Simulation summary

amorphous Al2O3 surface bearing 7.2 OH groups per nm², reaction O-[C3H9Si]* + Mo(MeCp)(CO)2(NO) → O-Mo(CO)2(NO)* + [C3H9Si]MeCp (Mo(MeCp)(CO)2(NO) = dicarbonyl(methylcyclopentadienyl)(nitrosyl)molybdenum) at a full inhibitor layer of (dimethylamino)trimethylsilane (bound by SiMe3(NMe2) + H* → SiC3H9* + C2H7N; 2.7 per nm²), less one molecule per cell,, 1.11 nm² supercell by r2SCAN+rVV10 (remark: one patch of a glass that a learned potential made; the slab has a lower form) => reacting Si-C distance at the transition state 2.28 Å, reacting Mo-O distance at the transition state 2.22 Å, reacting Si-O distance at the transition state 1.84 Å, reacting Mo-C distance at the transition state (shortest of 5) 2.44 Å, reacting Mo-C distance at the transition state (longest of 5) 3.11 Å